DFT results

Compound, Symmetry, System, Functional, Remark, Result
beta-Ga₂O₃, -, "Hf_Ga-V_Ga, charge 0, spin 1, on the Ga site with 4 O at a mean 1.84 Å and the Ga site with 4 O at a mean 1.84 Å, about C2h symmetry, nucleus: O with 2 Ga at 1.98 to 1.99 Å, with the most spin, mean of 2 alike", PBEsol on HSE06 geometries, -, isotropic ¹⁷O hyperfine constant A_iso -13.2 MHz; A_dip(¹⁷O) (A∥ = A_iso + 2A_dip) -57.0 MHz; ¹⁷O nuclear quadrupole coupling e²Qq/h -11.5 MHz; Voronoi atomic spin population ρ 0.793 electrons
α-Al₂O₃, -, "Os_Al defect, charge +2, spin 3/2, about C3 symmetry, nucleus: O with 3 Al at 1.90 to 2.07 Å and 1 Os at 1.91 Å, 1.91 Å from the atom with the most spin, mean of 3 alike", r2SCAN on HSE06 geometries, in a test radical the isotropic part was over 25% off the all-electron value, isotropic ¹⁷O hyperfine constant A_iso -8.63 MHz; A_dip(¹⁷O) (A∥ = A_iso + 2A_dip) 4.83 MHz
HfSiO₄, I4₁/amd, "B_Si-Y_Hf, charge -1, spin 1/2, about Cs symmetry, nucleus: O with 1 B at 1.48 Å, 1 Hf at 2.20 Å and 1 Y at 2.44 Å, with the most spin", r2SCAN on HSE06 geometries, in a test radical the isotropic part was over 25% off the all-electron value, isotropic ¹⁷O hyperfine constant A_iso -64.0 MHz; A_dip(¹⁷O) (A∥ = A_iso + 2A_dip) -75.3 MHz
MgO, -, "Rh_Mg defect, charge -1, spin 1, about Oh symmetry, nucleus: O with 5 Mg at 1.97 to 2.09 Å and 1 Rh at 2.28 Å, 2.28 Å from the atom with the most spin, mean of 6 alike", PBEsol on HSE06 geometries, -, isotropic ¹⁷O hyperfine constant A_iso -31.0 MHz; A_dip(¹⁷O) (A∥ = A_iso + 2A_dip) -5.96 MHz; ¹⁷O nuclear quadrupole coupling e²Qq/h -1.30 MHz; Voronoi atomic spin population ρ 0.070 electrons
monoclinic HfO2, P21/c, "Zr on Hf's site next to Zr on Hf's site, charge -1, spin 1/2, about C1 symmetry, nucleus: O with 2 Hf at 2.11 to 2.25 Å and 2 Zr at 2.15 to 2.21 Å, 2.21 Å from the atom with the most spin", r2SCAN on HSE06 geometries, in a test radical the isotropic part was over 25% off the all-electron value, isotropic ¹⁷O hyperfine constant A_iso -4.07 MHz; A_dip(¹⁷O) (A∥ = A_iso + 2A_dip) -5.96 MHz
zircon-type ZrSiO₄, -, "Hᵢ-Hᵢ, charge +1, spin 1/2, about C1 symmetry, nucleus: O with 1 Si at 1.61 Å and 2 Zr at 2.17 to 2.20 Å, 2.17 Å from the atom with the most spin", PBEsol on HSE06 geometries, this charge is never the stable one, isotropic ¹⁷O hyperfine constant A_iso 5.34 MHz; A_dip(¹⁷O) (A∥ = A_iso + 2A_dip) -1.45 MHz; Voronoi atomic spin population ρ 0.036 electrons
hexagonal La₂O₃, -, "Fe_La defect, charge +3, spin 2, about C1 symmetry, nucleus: O with 1 Fe at 1.71 Å and 3 La at 2.47 to 2.50 Å, 1.71 Å from the atom with the most spin", HSE06, "this charge is never the stable one; a lower, rearranged state exists", isotropic ¹⁷O hyperfine constant A_iso -5.92 MHz; A_dip(¹⁷O) (A∥ = A_iso + 2A_dip) 7.40 MHz; ¹⁷O nuclear quadrupole coupling e²Qq/h -9.17 MHz; electric field gradient asymmetry parameter 0.15; Voronoi atomic spin population ρ 0.003 electrons; PAW-sphere s spin population of the atom 0.002 electrons
m-ZrO₂, -, "Mg_Zr-Nb_Zr, charge -2, spin 1/2, about C1 symmetry, nucleus: O with 1 Nb at 2.01 Å and 2 Zr at 2.09 to 2.14 Å, 2.01 Å from the atom with the most spin", PBEsol on HSE06 geometries, -, isotropic ¹⁷O hyperfine constant A_iso 3.46 MHz; A_dip(¹⁷O) (A∥ = A_iso + 2A_dip) -2.93 MHz; Voronoi atomic spin population ρ 0.028 electrons
α-quartz SiO₂, -, "Mg_Si-Liᵢ, charge +1, spin 1, about C2 symmetry, nucleus: O with 1 Si at 1.68 Å and 1 Mg at 1.96 Å, with the most spin, mean of 2 alike", PBEsol on HSE06 geometries, the ground state is unsure, isotropic ¹⁷O hyperfine constant A_iso -9.66 MHz; A_dip(¹⁷O) (A∥ = A_iso + 2A_dip) -46.6 MHz; ¹⁷O nuclear quadrupole coupling e²Qq/h -9.75 MHz; Voronoi atomic spin population ρ 0.634 electrons
HfZrO₄, Pc, "Ga_Hf-Sc_Hf, polar orthorhombic phase, Hf and Zr in alternate (001) planes, charge -1, spin 1/2, about C1 symmetry, nucleus: O with 1 Sc at 2.05 Å, 1 Zr at 2.11 Å and 1 Hf at 2.17 Å, 2.69 Å from the atom with the most spin", HSE06, this charge is never the stable one, isotropic ¹⁷O hyperfine constant A_iso -12.8 MHz; A_dip(¹⁷O) (A∥ = A_iso + 2A_dip) -10.6 MHz; ¹⁷O nuclear quadrupole coupling e²Qq/h 1.60 MHz; electric field gradient asymmetry parameter 0.61; Voronoi atomic spin population ρ 0.060 electrons; PAW-sphere s spin population of the atom 0.002 electrons
cubic In₂O₃, -, "Tc_In defect, charge +1, spin 3/2, on the In site with 6 O at a mean 2.18 Å, about S6 symmetry, nucleus: O with 1 Tc at 2.04 Å and 3 In at 2.19 to 2.27 Å, 2.04 Å from the atom with the most spin, mean of 6 alike", HSE06, -, isotropic ¹⁷O hyperfine constant A_iso -0.13 MHz; A_dip(¹⁷O) (A∥ = A_iso + 2A_dip) 2.05 MHz; ¹⁷O nuclear quadrupole coupling e²Qq/h -2.33 MHz; electric field gradient asymmetry parameter 0.72; Voronoi atomic spin population ρ 0.062 electrons; net p-electron spin within the atom's projector augmented-wave sphere 0.020 electrons
rutile SnO₂, P4₂/mnm, "Ga_Sn-Ta_Sn, charge +1, spin 1/2, about Cs symmetry, nucleus: O with 1 Ga at 2.16 Å and 2 Sn at 2.19 to 2.21 Å, with the most spin", HSE06, -, isotropic ¹⁷O hyperfine constant A_iso -52.9 MHz; A_dip(¹⁷O) (A∥ = A_iso + 2A_dip) -132 MHz; ¹⁷O nuclear quadrupole coupling e²Qq/h -13.3 MHz; electric field gradient asymmetry parameter 0.16; Voronoi atomic spin population ρ 0.903 electrons; PAW-sphere s spin population of the atom 0.013 electrons
wurtzite ZnO, P63mc, "Ag on Zn's site next to Ga on Zn's site, charge +1, spin 1/2, about C1 symmetry, nucleus: O with 3 Zn at 1.97 to 1.99 Å and 1 Ag at 2.15 Å, 2.15 Å from the atom with the most spin", DD-PBE0 on HSE06 geometries, -, isotropic ¹⁷O hyperfine constant A_iso -49.7 MHz; A_dip(¹⁷O) (A∥ = A_iso + 2A_dip) -35.9 MHz; ¹⁷O nuclear quadrupole coupling e²Qq/h -3.61 MHz; Voronoi atomic spin population ρ 0.215 electrons